Calculated properties

An N atom (bonded to 2 C and Hf, and to Hf of the surface; one of 2 alike) of intact adsorbed Hf(NMe2)4 on (001)-oriented monoclinic HfO2 after surface hydroxylation (7.6 × 10¹⁴ OH/cm² in bridging sites) (coverage 0.95 per nm²) was studied in r²SCAN+rVV10 (remark: at best metastable, as a reacted form is lower), where its distance from N to its nearest bonded C neighbour equals 1.47 Å, its largest bonded N–C distance equals 1.48 Å, its N–Hf bond length equals 2.35 Å, its interatomic distance of the N-Hf bond (adsorbate to substrate) equals 2.51 Å and its height h above the top non-H atom of the adsorbate-free slab equals 1.2 Å.